First-principles data

Q: What does HSE06 ΔSCF on r²SCAN+rVV10 geometries give for a surface Hf atom (bonded to 6 O, and to Br of the adsorbate; 1.8 Å below the adsorbate-free surface's top heavy atom) beside the adsorbed product of the step O-H* + O-HfBr3* → (O)2HfBr2* + HBr (earlier: HfBr4 binds at O-H and loses Br as HBr) on OH-terminated m-HfO2(-111) (terminal OH: 2.3 nm⁻², bridging OH: 2.3 nm⁻²) (coverage = 0.76/nm2) (remark: its lab check passed, but had no case like this; its calibration, in a metal, may not carry over; the product may have lower forms; less sure for a transition metal in a compound)?
A: The core-level Hf 4f7/2 binding energy (from the vacuum level of the adsorbate-free surface, calibrated to one measured line) is 21.41 eV.